Calculated properties

Li₄CuBr₅ (No. 160) (+2% strain along [112̄0], no Poisson relaxation) was studied in AM05, where its average electron effective mass equals 0.37 m_0. Within rMS-RPBEl, Pb2AlTaO6 (P4/mmm) is found to have a cell volume per atom of 12 Å³/atom. LaAg₅Se₄ (No. 12) (+1.6% isotropic strain within the (100) plane) was studied in SG4, where its E(ε) − E(0) equals 1.826 meV per atom and its average in-plane stress (tensile positive) equals 0.778 GPa. Hf₂Pb₂C (No. 166) was studied in HSE06, where its cell volume per atom equals 22 Å³/atom. Within PBEsol, USb2 (Pa-3) is found to have a minimum optical phonon frequency ω_min at the Γ point (imaginary modes negative) of -27.02 cm-1. Within MACE-MPA-0 (machine-learned potential), Mn2NiIn3 (P4/mmm) (remark: without LO-TO splitting) is found to have a highest phonon wavenumber at q = 0 (without LO–TO splitting) of 169 cm-1. MgCdSe₂ (No. 38) (+0.5% isotropic strain within the (100) plane) was studied in WC, where its calculated E_gap equals 1.3 eV. FeNi₇B₄ (No. 35) (sheared by +4.5% between the [001] and [010] axes) was studied in LDA (VWN), where its average DOS within approximately ±0.4 eV of the Fermi level equals 0.713 states/eV per atom, its spin polarisation in the vicinity of the Fermi level equals -9.26 % and its maximum local spin moment equals 1.406 μB. BaScCuSe₃ (No. 63) (ε_[100] = -1.5%, uniaxial) was studied in SevenNet-l3i5 (machine-learned potential), where its cell volume per atom equals 24 Å³/atom. Within rev-vdW-DF2, ZrW₂O₈ (No. 164) (remark: doubtful) is found to have a harmonic average of the effective mass of holes over crystal directions of 3.378 m_0. Zr₂TaVGe₂ (No. 71) was studied in LDA (VWN), where its average DOS within approximately ±0.2 eV of the Fermi level equals 0.533 states/eV per atom. Within PET-OMat-S (machine-learned potential), orthorhombic tridymite (SiO₂) (No. 20) (sheared by +5.4% between the [001] and [100] axes) is found to have an E(ε) − E(0) of 3.193 meV per atom and a τ of 1.178 GPa. Within HSE06, Ag₄AlGa₃Te₈ (No. 5) is found to have a ρ of 5.685 g/cc, an average nearest-neighbor distance of 2.677 Å, a unit cell dimension a of 9.018 Å, a unit-cell edge length b of 12.13 Å, a c of 9.017 Å and a ∠(a, c) of the conventional cell of 90.00 degrees. Ti₃Pd₅ (No. 123) (ε_[100] = -1.2%, uniaxial) was studied in PBEsol, where its cell volume per atom equals 15 Å³/atom. ReFe₂Al (No. 216) was studied in LDA (VWN), where its net spin moment equals 0.7 μB/atom. BaFeCoP₂ (No. 5) was studied in LDA, where its average DOS within approximately ±0.4 eV of the Fermi level equals 0.592 states/eV per atom. Cr2Rh3 (I4/mmm) (+4.5% shear strain between [110] and [001]) was studied in LDA, where its average DOS within approximately ±0.2 eV of the Fermi level equals 1.019 states/eV per atom. LuRu₂GaC (No. 63) was studied in PET-OMat-S (machine-learned potential), where its G_VRH equals 71.63 GPa, its Young's modulus (Voigt–Reuss–Hill average) equals 185.9 GPa, its ν_VRH equals 0.297, its polycrystalline longitudinal elastic wave velocity vl equals 4.947 km s⁻¹, its S-wave velocity of the polycrystalline material equals 2.656 km s⁻¹ and its elastic Debye temperature θD equals 358.0 K. Within HSE06+BSE, C₅H₁₀N₂Se₂ (No. 15) is found to have a ground-state direct-exciton binding energy of 1.503 eV. Within MACE-MPA-0 (machine-learned potential), Cd₃HgS₂Te₂ (No. 160) is found to have a compression modulus of 39 GPa. Within LAK, ZrRuSi (No. 189) (remark: doubtful: the k-mesh, or the interpolation on it, may be too coarse) is found to have a reflectance at 589 nm of 52.85 %, a n at 589 nm of 4.398 and a k at 589 nm of 2.858. MgMn2Hg2Te5 (Cm) (on the lattice of MgCd2Hg2Te5) was studied in WC, where its net spin moment equals 1.0 μB/atom. Cd₂Mg₄S₅Se (No. 156) (sheared by +4.5% between the [112̄0] and [0001] axes) was studied in GLLB-SC, where its calculated smallest direct gap equals 2.650 eV. Within MACE-MPA-0 (machine-learned potential), TiMnCo₆ (No. 123) is found to have a G_VRH of 76.87 GPa, a Young's modulus (Voigt–Reuss–Hill average) of 197.3 GPa, a single-crystal elastic constant C11 of 203.9 GPa, a single-crystal elastic constant C12 of 115.8 GPa, a single-crystal elastic constant C13 of 132.6 GPa and a single-crystal elastic constant C33 of 198.1 GPa.